With r2SCAN meta-GGA, we obtain for CdZn₃Se₃Te in Pmm2, No. 25 (+2.4% uniaxial strain along [010], other dimensions held) a strain energy per atom of 4.278 meV/atom and a σ_uniaxial (tensile > 0) of 2.183 GPa. With HSE06 hybrid DFT, we obtain for Sr2Sn in Fm-3m (at 4 GPa) a calculated lowest direct band-gap energy E_dir of 0.758 eV. Calculations on AuIn₂SnBi in P3m1, No. 156 with MACE-MPA-0 (machine-learned potential) yield a lowest zone-center optical phonon frequency (negative if imaginary) of 44.90 1/cm. With r2SCAN meta-GGA, we obtain for CaPdF₆ in Fm3̄m, No. 225 a formation energy per atom of -2.51 eV/atom. With DD-r2SCANH, we obtain for Au₂S in Pn3̄m, No. 224 (+1.6% uniaxial strain along [111]) a calculated lowest direct band-gap energy E_dir of 3.242 eV. With DFT (PBEsol), we obtain for Sr₂MnO₃ in Immm, No. 71 (-1% uniaxial strain along [010]) a net magnetization of 0.52 μB/atom. Calculations on Zn3SSeTe in Imm2 with DFT (PBEsol) yield an orientationally averaged effective hole mass (harmonic average) of 0.232 m_e, a modulus of rigidity (Hill average) of 28.14 GPa, a Hill Young's modulus E_H of 73.47 GPa, a VRH Poisson's ratio of 0.305 and a longitudinal wave velocity of the polycrystalline aggregate of 4.380 km s⁻¹. Calculations on Cu2ZnGeSe2Te2 in Fmm2 with r2SCAN meta-GGA yield a formation energy per atom of -0.31 eV/atom. With r2SCAN meta-GGA, we obtain for Mg₂ZrO₄ in Pbam, No. 55 a V/N of 11.5 Å3/atom. With HSE06 hybrid DFT, we obtain for TaAu₄ in I4/m, No. 87 a calculated E_gap of 0.00 eV. With PET-OMat-S (machine-learned potential), we obtain for Rb₂CdThSe₄ in P2/m, No. 10 a formation energy per atom of -1.28 eV/atom. Calculations on La2AlGaO6 in R-3 with r2SCAN meta-GGA (remark: doubtful) yield an orientationally averaged effective hole mass (harmonic average) of 1.638 m_e. With r2SCAN meta-GGA, we obtain for InGa₂N₃ in I4̄m2, No. 119 (+1.5% uniaxial strain along [001]) a strain energy per atom of 1.310 meV/atom and a σ_uniaxial (tensile > 0) of 2.317 GPa. Calculations on Hf2Sn2Te3S5 in P1 with HSE06+D3(BJ) yield a calculated E_gap of 0.21 eV. With HSE06 hybrid DFT, we obtain for LiScRhSb in F4̄3m, No. 216 a calculated E_gap of 1.19 eV. With HSE06 hybrid DFT, we obtain for Sc₃N₂S in Immm, No. 71 a density of states N(E) averaged over approximately E_F ± 0.2 eV of 0.196 states/eV per atom. Calculations on Au₂BrI in P4̄2₁m, No. 113 (at 0.5 GPa) with DFT-LDA yield a V/N of 26.9 Å3/atom. Calculations on Li₂SiF₆ in P3̄1m, No. 162 with vdW-DF2 yield a V/N of 9.5 Å3/atom. Calculations on Mo2SnP in Pmn21 (on the lattice of Mo2AsP) with r2SCAN meta-GGA yield a room-temperature resistivity of 80.9 μΩ·cm. With HSE06 hybrid DFT, we obtain for GaAlN₂ in R3̄m, No. 166 (+2.4% uniaxial strain along [11-20]) a calculated lowest direct band-gap energy E_dir of 3.926 eV. With r2SCAN meta-GGA, we obtain for Sc₃As₂Se in Immm, No. 71 a V/N of 20.5 Å3/atom. Calculations on MgAu₂Se₄ in I4₁/a, No. 88 with DFT (PBEsol) yield a B_0 of 62 GPa. With vdW-DF2, we obtain for Cs2GeCl5Br in I4mm a stiffness matrix element C33 of 19.13 GPa, a stiffness matrix element C44 of 9.31 GPa, a VRH Poisson's ratio of 0.298, a longitudinal wave velocity of the polycrystalline aggregate of 2.648 km s⁻¹, a polycrystalline transverse sound velocity of 1.421 km s⁻¹ and a θ_D from elastic constants of 147.9 K. With PET-OMAD-S (machine-learned potential), we obtain for CuIn₃P₂Se₂ in P4̄m2, No. 115 a modulus of rigidity (Hill average) of 25.45 GPa, a Hill Young's modulus E_H of 67.17 GPa, a stiffness matrix element C11 of 105.2 GPa, a stiffness matrix element C12 of 31.27 GPa, a stiffness matrix element C13 of 51.33 GPa and a stiffness matrix element C33 of 80.44 GPa.